| Crystal | Functional | Remark | Schottky barrier height for electrons [eV] | Schottky barrier height for holes [eV] |
|---|---|---|---|---|
| hexagonal NbN(10-10) on CuScS2(11-20) | r²SCAN+rVV10 with HSE06 band edges | this method failed a lab check: a barrier's change between two metals on one substrate | 1.15 | 0.702 |
| Ag(110) on CaB2O4(001) | r²SCAN+rVV10 with HSE06 band edges | this method failed a lab check: a barrier's change between two metals on one substrate | 3.01 | 4.21 |